At the DFT (r2SCAN) level, the (311̄) monoclinic Sm₄AsS₃ surface (C2/m) shows a surface energy of 0.69 J/m2.
At the DFT (r2SCAN) level, hexagonal Zn₂Lu₂O₅ (P6₃/mmc) shows a density of 7.69 g/cm³, an energy above competing phases of 166 meV/atom and a cohesive energy of 5.57 eV/atom.
According to DFT (r2SCAN), monoclinic CoNiSe₄ (P2/m) has a density of 6.52 g/cm³, an energy above competing phases of 8 meV/atom, a cohesive energy of 3.57 eV/atom and a states at Fermi level of 0.36 per eV per atom.
At the DFT (r2SCAN) level, triclinic TcHo₄Rb₄Ge (P1̄) shows a density of 4.03 g/cm³, an energy above competing phases of 95 meV/atom and a states at Fermi level of 0.65 per eV per atom.